Simulation summary

[HSE06 hybrid DFT] O vacancy with added F near the amorphous HfO2/amorphous InGaZn4O7 interface, 0.2 Å into the a-HfO2 from interface 1 (remark: one site in one model; the defect moves or rebonds away from this site; its depth differs with its charge): IAO partial charge on F (charge state +1) = -0.48 e